First-principles data

r2SCAN meta-GGA run on Al3B8Li (space group P6/mmm), spin-orbit: if heavy finished: ω_ln = 57.1 meV, intrinsic London penetration depth from r²SCAN, with any correction for spin-orbit coupling = 31 nm, r2SCAN superconducting coherence length in the clean limit, including any spin-orbit correction = 6967 nm, r2SCAN λ⟨ω²⟩ with spin-orbit correction where applied = 1779 meV²
r2SCAN meta-GGA run on La3Ga2AlCr2O12 (space group I41/acd) finished: bulk modulus B = 164 GPa
r2SCAN meta-GGA run on Ba2O5Ti2 (space group P4/mmm) finished: magnetic moment per atom = 0.00 μB per atom
r2SCAN meta-GGA run on AlGeP(11-20) (space group P3m1) finished: VBM depth below vacuum = 5.21 eV
r2SCAN meta-GGA run on Sc4ZnAl3 (space group R-3m) finished: density = 3.56 g cm⁻³, energy relative to competing phases = 0 meV per atom, cohesive energy of the solid = 4.01 eV/atom, total DOS at the Fermi energy = 0.43 per eV per atom
rev-vdW-DF2 run on (NO2)(SO3F) (space group R3m) finished: calculated E_gap = 1.11 eV
r2SCAN+U run on Au2GeNiO4 (space group P2/m) finished: magnetic moment per atom = 0.00 μB per atom
fully quasi-harmonic phonons in HSE06 (with r2SCAN's k-mesh correction) run on BRh (space group P63/mmc) finished: α_V/3 (300 K, full QHA, HSE06) = 7.9 ppm/K
r2SCAN meta-GGA run on Mg3(SO4)2(OH)2 (space group P43212) finished: calculated E_gap = 6.56 eV
r2SCAN+rVV10 run on AgBr6CuHgZn (space group P2221) finished: shear modulus G = 5 GPa, E = 14 GPa
r2SCAN meta-GGA run on ErMg2S2Se (space group P-3m1) finished: bulk modulus B = 82 GPa
r2SCAN meta-GGA run on CuGa2Li4 (space group R-3m) finished: orientationally averaged coefficient of linear thermal expansion α_L at 300 K from fully quasiharmonic r²SCAN calculations = 31.8 ppm/K, proportion of the positive part of the thermal expansion coefficient α at 300 K cancelled by phonons with Grüneisen parameter γ < 0, from the r2SCAN functional = 0.00 %, Young's modulus times the square of the r2SCAN mean linear thermal expansion coefficient at 300 K = 63.5 J/(m³ K²)